DFT results

AlTiGeN in P-6m2, at 3 GPa by LDA (remark: doubtful) → density of states within about 0.2 eV of the Fermi energy 0.293 states/eV per atom
ordered Hf$_{0.25}$Zr$_{0.75}$Se$_2$ in Amm2, orthorhombic by LAK (remark: doubtful: it includes the strain energy of another functional's geometry) → formation energy -1.16 eV atom⁻¹
Sc$_2$SeTe$_2$, 2D slab by PBE (remark: doubtful) → conduction band minimum below the vacuum level 4.68 eV
Ge3Si13 in Pm, +0.75% biaxial strain in the (001) plane by PET-OMat-S (machine-learned potential) → elastic strain energy 1.450 meV atom⁻¹, average in-plane stress (tensile positive) 1.456 GPa